Calculated properties

GdLaAsTe in P21/m
functional: GGA-PBE
E_f: -1.59 eV atom⁻¹

SnGaLiSe4 in I-4
functional: r2SCAN+rVV10
E_f: -0.76 eV atom⁻¹